Crystal, Space group, Method, Remark, Result
tetragonal GaSbO4, "I41md, No. 109", r2SCAN meta-GGA, -, energy liberated by reaction with solid Al 5.30 eV per Al atom; first-step mass gain due to Al uptake 7.0 %
trigonal WAlGe, "P3212, No. 153", r2SCAN meta-GGA, the crystal is unstable, energy liberated by reaction with solid Al 0.30 eV per Al atom